HSE06 gives Ba2AgP3 (space group Fmmm) a sizes of the largest moments within atomic spheres (P) of 0.19 μB.